Calculated properties

* Rh(111) on Si3N4(0001) (α-silicon nitride structure): r2SCAN+rVV10 interface spacing 1.76 Å
* Sn(100)/ZrO<sub>2</sub>(101) (tetragonal zirconia structure) stack: r2SCAN+rVV10 interface spacing 2.36 Å
* Ta(110) on BeAl2O4(101) (olivine structure): r2SCAN+rVV10 interface spacing 1.64 Å
* Cd(0001)/Sr-terminated SrHfO<sub>3</sub>(101) (orthorhombic perovskite type) stack: r2SCAN+rVV10 interface spacing 2.86 Å
* Bi(0001)/Sc<sub>2</sub>Si<sub>2</sub>O<sub>7</sub>(111) (thortveitite type) stack: r2SCAN+rVV10 interface spacing 2.66 Å
* Nb(110)/HfSiO<sub>4</sub>(101) (zircon type) stack: r2SCAN+rVV10 interface spacing 1.99 Å
* Al<sub>3</sub>Sc(111)/TaN(10−11) (ε-TaN structure) stack: r2SCAN+rVV10 interface spacing 1.62 Å
* Ru(0001)/La-terminated La<sub>2</sub>SiO<sub>5</sub>(010) (X1 oxyorthosilicate type) stack: r2SCAN+rVV10 interface spacing 1.76 Å
* CuZn(110)/TiO<sub>2</sub>(110) (rutile structure) stack: r2SCAN+rVV10 interface spacing 1.73 Å
* Ag(001)/Si<sub>2</sub>N<sub>2</sub>O(110) (sinoite type) stack: r2SCAN+rVV10 interface spacing 1.96 Å
* Ir(111)/CaF<sub>2</sub>(110) (fluorite type) stack: r2SCAN+rVV10 interface spacing 2.27 Å
* NiAl(110) on SiC(11−20) (4H structure): r2SCAN+rVV10 interface spacing 1.94 Å
* Ba(110)/BeO(10−10) (wurtzite type) stack: r2SCAN+rVV10 interface spacing 2.60 Å
* Ni(111)/Nb<sub>2</sub>O<sub>5</sub>(111) (B-type pentoxide type) stack: r2SCAN+rVV10 interface spacing 1.58 Å
* Rh(111)/MoB<sub>2</sub>(10−14) (rhombohedral MoB<sub>2</sub> type) stack: r2SCAN+rVV10 interface spacing 1.86 Å
* K(110)/NaTaO<sub>3</sub>(120) (orthorhombic perovskite type) stack: r2SCAN+rVV10 interface spacing 1.54 Å
* Rh(111) on TiSi2(111) (C49 structure): r2SCAN+rVV10 interface spacing 1.69 Å
* Au(001)/YOF(0001) (rhombohedral oxyfluoride type) stack: r2SCAN+rVV10 interface spacing 2.68 Å
* Au(111)/SrHfO<sub>3</sub>(001) (orthorhombic perovskite type) stack: r2SCAN+rVV10 interface spacing 2.22 Å
* Pb(001)/TiC(110) (rock salt type) stack: r2SCAN+rVV10 interface spacing 2.02 Å
* Cd(0001)/Sn-terminated SrSnO<sub>3</sub>(010) (orthorhombic perovskite type) stack: r2SCAN+rVV10 interface spacing 2.23 Å
* Al(111) on Al2O3(0001) (corundum structure): r2SCAN+rVV10 interface spacing 2.19 Å
* Tl(0001)/Si<sub>3</sub>N<sub>4</sub>(10−10) (α-silicon nitride structure) stack: r2SCAN+rVV10 interface spacing 2.14 Å
* Cr(110)/BaO(001) (rock salt type) stack: r2SCAN+rVV10 interface spacing 2.46 Å